Simulation summary

* Si(111), with one H on each top Si atom, after 5.2 exchanges per nm² of H for F, one impact of a neutral 25 eV Ar atom, incident along the normal, on a line that passes 1.28 Å from F 1.6 Å above the top and 1.25 Å from Si 0.1 Å below the top, slab at 0 K, at the moment of the greatest force on the projectile: r2SCAN+rVV10 on r2SCAN geometries (remark: not checked against measurements; one trajectory, not a mean) relative potential energy (reference: substrate at rest, projectile far from the surface) 4.47 eV
* rearranged form of amorphous SiO2 with F, one impact of a neutral 5 eV O atom, incident along the normal, on a line that passes 0.56 Å from F 1.4 Å below the top and 0.92 Å from Si 2.3 Å below the top, slab at 0 K, at the moment of the greatest force on the projectile: PBEsol on r2SCAN geometries (remark: not checked against measurements; one trajectory, not a mean; a learned potential made the glass) relative potential energy (reference: substrate at rest, projectile far from the surface) 2.58 eV
* adsorbate-free monoclinic HfO2(-111), one impact of a neutral 25 eV Ar atom, incidence at 30° to the normal, projectile path 0.55 Å from Hf 1.2 Å under the surface top and 1.68 Å from O 0.6 Å under the surface top, 0 K slab, when the force on the projectile is greatest: r2SCAN+rVV10 on r2SCAN geometries (remark: not checked against measurements; one trajectory, not a mean) relative potential energy (reference: substrate at rest, projectile far from the surface) 18.82 eV
* Mo(110)-(2×1)-O, 0.5 ML O in threefold hollow sites, one impact of a neutral 15 eV Ar atom, normal incidence, aimed 0.1 Å from the highest Mo atom, on a line passing 1.77 Å from O 1.1 Å above the top and 1.78 Å from O 1.1 Å above the top, slab at 0 K, at the moment of greatest force on the projectile: r2SCAN+rVV10 on r2SCAN geometries (remark: not checked against measurements; one trajectory, not a mean) relative potential energy (reference: substrate at rest, projectile far from the surface) 10.25 eV
* reconstructed adsorbate-free β-Si3N4(0001), one impact of a neutral 5 eV Cl atom, at normal incidence, lateral offsets 1.78 Å from N (0.8 Å down from the top) and 0.46 Å from Si (1.9 Å down from the top), surface at 0 K, at F_max on the projectile: r2SCAN meta-GGA (remark: not checked against measurements; one trajectory, not a mean) relative potential energy (reference: substrate at rest, projectile far from the surface) 2.92 eV
* freestanding graphene, one impact of a neutral 25 eV Cl atom, normal incidence, impact line 1.10 Å from one top C atom and 1.11 Å from another top C atom, slab at 0 K, at peak force on the projectile: PBEsol on r2SCAN geometries (remark: not checked against measurements; one trajectory, not a mean) relative potential energy (reference: substrate at rest, projectile far from the surface) 12.44 eV